Calculated properties

crystal, symmetry, case, method, remark, result
La5As4Bi, I4/mmm, uniaxial strain ∥ [110]: -3%, v2-sregTM, doubtful, index of refraction at 193 nm 1.349
Ta2Ru4NiPt, P4/mmm, -, SevenNet-0 (machine-learned potential), -, V/N 14.7 Å3/atom
CClN, Pmmn, -, rev-vdW-DF2, -, conduction-band effective mass 0.94 m₀
RhSb2 (rhodium diantimonide), P21/c, -, r2SCAN, -, enthalpy of formation -0.51 eV/atom
CaPd4O8, R-3m, on the lattice of CaNi4O8, PBEsol, -, electronic density of states near the Fermi level (within about 0.4 eV) 0.826 states/eV per atom
Zr2Fe2Cu, C2/c, -, HSE06, -, electronic density of states near the Fermi level (within about 0.2 eV) 0.508 states/eV per atom
Sc4SeSTe4, Pm, -, PET-OMAD-S+D3(BJ) (machine-learned potential), -, polycrystalline shear modulus in the Voigt-Reuss-Hill approximation 22.04 GPa; VRH-averaged elastic modulus E 55.76 GPa; polycrystalline Poisson's ratio ν (Hill average) 0.265
In2AlGaSe4, P1, -, PET-OMAD-S (machine-learned potential), -, V/N 25.8 Å3/atom
Au2CuSn4, R-3m, -, PET-OMAD-S (machine-learned potential), -, polycrystalline shear modulus in the Voigt-Reuss-Hill approximation 19.26 GPa; VRH-averaged elastic modulus E 53.29 GPa; C11 98.81 GPa; C12 64.00 GPa; C13 62.32 GPa; C33 114.6 GPa
VSeTe, P-3m1, on the lattice of MoSeTe, rev-vdW-DF2, -, electronic density of states near the Fermi level (within about 0.4 eV) 0.652 states/eV per atom; spin polarization near E_F -18.38 %; largest single-site spin moment (m_max) 0.886 Bohr magnetons
L21 TiCu2Al, -, -, RPA@r²SCAN, -, enthalpy of formation -0.30 eV/atom
HgGeS, Pmn21, -, r2SCAN, -, enthalpy of formation -0.15 eV/atom
Zr2NiGeSi, C2/m, -1.2% equibiaxial strain in (001), PBEsol, -, V/N 15.8 Å3/atom
CrAl2, Pnma, no spin, LDA, -, electronic density of states near the Fermi level (within about 0.4 eV) 0.949 states/eV per atom
RbNa2P, Pmmn, -, PBEsol, -, calculated band-gap energy 0.19 eV
Au8In2SnPbSb4, Cmmm, -, HSEsol+SOC, -, electronic density of states near the Fermi level (within about 0.4 eV) 0.374 states/eV per atom
Co4Cu3, I4/mmm, -, PBEsol, -, magnetic moment 0.87 μ_B/atom
MnNi5Ga4, P4/mmm, at 20 gigapascals, AM05, -, magnetic moment 0.40 μ_B/atom
Co5Ge3, Cmmm, -, LDA, doubtful: it includes the strain energy of another functional's geometry, enthalpy of formation -0.22 eV/atom
Al7As3Sb4, R3, -, PET-MAD-S 1.6 (machine-learned potential), -, softest optical mode frequency at q = 0 (negative if unstable) 76.74 1/cm
Hf3NbCN3, Amm2, -, LDA, -, electronic density of states near the Fermi level (within about 0.2 eV) 0.300 states/eV per atom
Ba2MnNiAs2N, P1, magnetic moments in a 120° spiral, optB86b-vdW, -, electronic density of states near the Fermi level (within about 0.4 eV) 0.526 states/eV per atom; largest single-site spin moment (m_max) 1.393 Bohr magnetons
Lu2S3 (lutetium(III) sulfide), R-3m, +2% equibiaxial strain in (0001), HSE06+D3, -, V/N 26.3 Å3/atom
Cd2HfTiO6, R3, uniaxial strain ∥ [0001]: +1.5%, r2SCAN, -, V/N 12.6 Å3/atom